| Compound | Symmetry | Case | Theory | Remark | Result |
|---|---|---|---|---|---|
| AlAsGa2P2 | P3m1, no. 156 | - | PW91 | doubtful: it includes the strain energy of another functional's geometry | formation enthalpy -0.46 eV atom⁻¹ |
| BeNi | Pm-3m, no. 221 | (110) face, 7.3-Å-thick slab | DFT (PBEsol) | - | calculated band gap 0.00 eV |
| GeN4Si2 | Cc, no. 9 | Si_Ge^{0} center, 28-atom host supercell, chemical potentials taken from the elemental phases | PBE+D3 | doubtful: it includes the strain energy of another functional's geometry | formation energy E_f -2.61 eV |
| AsCaSbZn2 | P3m1, no. 156 | - | MACE-MPA-0 (machine-learned potential) | - | C44 15.85 GPa; isotropic Poisson ratio (VRH) 0.311; aggregate compressional wave velocity VP 3.865 km s⁻¹; isotropic aggregate VS 2.023 km s⁻¹; Debye temperature derived from elastic moduli 234.0 K |